Crystal  Symmetry  Method  Remark  Result
Ti2Ru3RhAl2  I-4m2  PBEsol  -  theoretical band gap 0.0 eV
monoclinic francium aluminum sulfide (FrAlS₂)  C2/c, monoclinic  HSE06  -  energy of formation -1.4 eV per atom
tetragonal B₂GaN₂P  I4̄m2, tetragonal  TM  -  energy of formation -0.3 eV per atom
rhombohedral CdSe₃TeZn₃  R3m, rhombohedral  PBEsol+D3(BJ)  -  volume 24 Å³ per atom
Ge2BiInTe5  Cm  MACE-MPA-0 (machine-learned potential)  -  lowest optical phonon at the zone centre (negative if imaginary) -62.81 cm⁻¹
tetragonal Ag₂BeS₄Si  I4̄2m, tetragonal  LDA  doubtful  hole mass (harmonic mean over directions) 0.453 m_e
orthorhombic B₂C₂Ca  Pnnm, orthorhombic  HSE06  -  theoretical smallest direct gap 1.032 eV
ZrPbO4  I-4m2  r2SCAN  doubtful  hole mass (harmonic mean over directions) 4.051 m_e